Calculated properties

* Ir1 Ni1 Sc1 Ti1 (No. 216), neutral Sc on the Ir site, supercell size: 32 atoms, reference: pure elements: r2SCAN+rVV10 defect formation energy 3.38 eV
* Na2 O6 Te1 Ti1 (No. 148), neutral Te on the Ti site, supercell size: 40 atoms, reference: pure elements: r²SCAN defect formation energy 8.50 eV
* Ag2 Te3 (No. 71), (0 0 1) surface plane, 5.0 Å slab: MS-B86bl electron work function 5.17 eV
* Sr5Ag2Zn (Fmmm), Y substituting for Sr (9-fold site), 1 in 20: r2SCAN+SOC (remark: doubtful: it includes the strain energy of another functional's geometry) substitution energy E_sub 0.44 eV
* Ba2 Ni1 Si3 (No. 189), Ga dopant on a Si site (site 1 of 2), sublattice concentration 1/18: HSE06 substitution energy E_sub 0.22 eV
* Mo2 Nb1 Ta1 (No. 47), neutral Ta on the Mo site (next to 4 Mo and 4 Ta), supercell size: 32 atoms, reference: pure elements: AM05 (remark: doubtful: it includes the strain energy of another functional's geometry) defect formation energy 0.03 eV
* Ge2 Y1 Zn2 (No. 63), (0 0 1) surface plane, 7.9 Å slab: SG4 (remark: doubtful: it includes the strain energy of another functional's geometry) E_surf 1.20 J m-2
* C2 La1 Rh1 (No. 76), neutral Rh vacancy, supercell size: 32 atoms, reference: pure elements: r²SCAN defect formation energy 2.09 eV
* Ni2 Pd1 Si2 (No. 127): r²SCAN mean density of states in a window of roughly ±0.4 eV centred on EF 0.169 states/eV per atom, arithmetic mean of the Voigt and Reuss shear moduli 73.38 GPa, Hill Young's modulus EH 196.5 GPa, C11 328.9 GPa, C12 144.2 GPa, C13 159.2 GPa
* Co1 Ga2 Mg1 (No. 14), (0 1 0) surface plane, 3.6 Å slab: PBEsol (remark: doubtful) electron work function 4.13 eV
* As1 Au1 Ca1 (No. 186), (112̄0) surface plane, 8.8 Å slab: HISS theoretical minimum direct band gap 1.339 eV
* Ge1 O6 Ta2 (No. 9), Se dopant on an O site (site 4 of 6), sublattice concentration 1/24: HSE06 theoretical maximum gap around the Fermi energy 2.987 eV, theoretical ε(lowest unoccupied) − ε(highest occupied) 2.987 eV